| formula | space group | method | formation energy [eV per atom] |
|---|---|---|---|
| hexagonal Br2 S1 Zr2 | P63/mmc | r²SCAN+D4 | -1.68 |
| tetragonal Ba2 Fe2 Ni1 O8 Pb2 | I4/mmm | r²SCAN+U+rVV10 | -1.86 |